{"formula": "polar orthorhombic (Pca21) Hf0.5Zr0.5O2 with Gd on 12.5% of the cation sites and Nb on 12.5% of the cation sites", "case": "0 GPa, one Hf12Zr12Gd4Nb4O64 quasirandom supercell, lowest of the unconstrained ferroelectric switching paths found, 32 formula units", "xc": "LDA", "remark": "not checked against measurements", "polarization switching barrier [meV per formula unit]": 20.2}
{"formula": "aqueous [MnF4(H2O)2]⁻", "case": "octahedral, quintet", "xc": "ωB97M-V/SMD//B3LYP-D4 with no outer waters", "WBO(Mn–F)": 0.43, "Wiberg bond index (WBI) of the Mn–water bond": 0.12}
{"formula": "gas-phase dissociation AlMe3(OH2) → AlMe3 + H2O", "xc": "PBE0-D3(BJ)//ωB97X-D3(BJ)", "remark": "not checked against measurements", "BDE at 0 K [eV]": 0.64}
{"formula": "orthorhombic RuI3", "sg": "Pmmn", "xc": "r2SCAN+rVV10//rev-vdW-DF2", "remark": "not checked against measurements", "free energy of formation at 200 °C from solid ruthenium and I2 gas at 1 bar, with harmonic phonons [eV atom⁻¹]": -0.136, "free energy of formation at 300 °C from solid ruthenium and I2 gas at 1 bar, with harmonic phonons [eV atom⁻¹]": -0.077, "free energy of formation at 400 °C from solid ruthenium and I2 gas at 1 bar, with harmonic phonons [eV atom⁻¹]": -0.018}